- pyrite-type RhSe2 in Pa-3: DFT-PBEsol spin moment of Rh 0.00 μB
- Rh2FeSn in I4/mmm: AM05 spin moment of Rh 0.36 μB, spin moment of Fe 3.06 μB
- HfRh in Pm-3m: optB86b-vdW spin moment of Rh 0.00 μB
- Rh2Si in Pnma, No. 62: vdW-DF-cx spin moment of Rh 0.00 μB
- Heusler Rh2MnGe in Fm-3m, No. 225: vdW-DF-cx spin moment of Rh 0.00 μB, spin moment of Mn 3.48 μB
- B2 YRh in Pm-3m, No. 221: MS2 spin moment of Rh 0.00 μB
- Heusler Rh2MnSn in Fm-3m: optB88-vdW spin moment of Rh 0.00 μB, spin moment of Mn 3.73 μB